Calculated properties

tetragonal SrCaO₂ (P4/mmm, tetragonal), lattice parameters set to CaCdO₂ values; HSE06; theoretical band gap: 4.59 eV
rhombohedral CaYIrRh₃ (R3m, rhombohedral); HSE06; density of states within about 0.4 eV of the Fermi level: 0.568 states/eV per atom; highest zone-centre vibration of the computed cell: 252.8 cm⁻¹; energy of mixing from CaYIr4 and CaYRh4 in the F-43m structure: -7.035 meV/atom